DFT results

PET-OMAD-S (machine-learned potential) gives Cd₄Te₃S (P4̄3m, cubic) a ΔH_mix relative to CdTe (F4̄3m) and CdS (F4̄3m) of 24.67 meV per atom. PET-OMAD-S (machine-learned potential) gives Cd4TeS3 (P-43m) a ΔH_mix relative to CdTe (F4̄3m) and CdS (F4̄3m) of 28.92 meV per atom. DFT-HSE06 predicts that Cd2TeS (P-4m2) (remark: doubtful: it includes the strain energy of another functional's geometry) has a ΔH_mix relative to CdTe (F4̄3m) and CdS (F4̄3m) of 41.49 meV per atom.